Formula  Space group  Functional  ħω_p [eV]  RMS Fermi velocity [×10⁵ m/s]  Product of resistivity and mean free path [×10⁻¹⁶ Ω m²]  Lowest plasma frequency ω_p [eV]  Maximum plasma energy ħω_p [eV]  Resistivity × MFP along the best axis [×10⁻¹⁶ Ω m²]
orthorhombic intermetallic Sr3Pd3Cu2  Cmcm  r2SCAN  3.15  4.53  23.9  2.72  3.53  21.4
orthorhombic intermetallic Y2NiRh2  Immm  r2SCAN  3.25  4.05  20.3  2.72  3.95  14.8
tetragonal intermetallic Hf3In  I4/mmm  r2SCAN  3.66  3.90  15.7  2.34  4.17  12.5
monoclinic intermetallic Zr2Pd3Zn2  C2/m  r2SCAN  3.55  3.78  16.0  3.19  3.77  13.9
AuZn2  Cmcm  r2SCAN  8.18  12.9  9.84  7.64  8.63  9.25
hexagonal intermetallic MnPdCu6  P-6m2  r2SCAN  5.77  6.60  10.9  5.15  6.83  8.14
orthorhombic Sc2TaN3 (scandium tantalum nitride)  Pnma  r2SCAN  5.79  7.80  11.9  4.45  6.75  9.14
trigonal IrPd2Sb6 (iridium palladium antimonide)  P-31m  r2SCAN  3.51  5.32  22.1  3.28  3.94  18.4